{"compound": "Hf3ZrB4N", "space_group": "Pmmm", "method": "PBEsol", "net spin moment [μ_B/atom]": 0.0}
{"compound": "lutetium monoselenide", "space_group": "No. 187", "method": "PBEsol", "remark": "the magnetic order is undecided", "net spin moment [μ_B/atom]": 0.3}
{"compound": "CuGaGe2P4", "space_group": "I-42m", "method": "HSE06", "net spin moment [μ_B/atom]": 0.0}
{"compound": "ZrNb₂WO₁₀", "space_group": "No. 1", "method": "r2SCAN", "net spin moment [μ_B/atom]": 0.0}
{"compound": "Hf₂Ti₃GeO₁₂", "space_group": "No. 7", "method": "r2SCAN", "net spin moment [μ_B/atom]": 0.0}
{"compound": "Mg2Si5O12", "space_group": "I222", "method": "r2SCAN", "net spin moment [μ_B/atom]": 0.0}
{"compound": "La2BeGeO6", "space_group": "C2", "method": "r2SCAN", "net spin moment [μ_B/atom]": 0.0}
{"compound": "Nb₄Ni₈Zn₃Al", "space_group": "No. 221", "method": "r2SCAN", "net spin moment [μ_B/atom]": 0.0}
{"compound": "DyScRhAg", "space_group": "F-43m", "method": "PBEsol", "remark": "4f moments left out", "net spin moment [μ_B/atom]": 0.0}
{"compound": "boron trioxide", "space_group": "No. 9", "method": "r2SCAN", "net spin moment [μ_B/atom]": 0.0}
{"compound": "Ho8Bi3O8Te", "space_group": "P-3m1", "method": "r2SCAN", "remark": "4f moments left out", "net spin moment [μ_B/atom]": 0.0}
{"compound": "Mg3H4O", "space_group": "R-3m", "method": "r²SCAN+rVV10", "net spin moment [μ_B/atom]": 0.0}